Calculated properties

1. MnFeO3 (Ibca): r²SCAN+U (remark: the magnetic order is undecided) net magnetic moment μ 0.00 μB/atom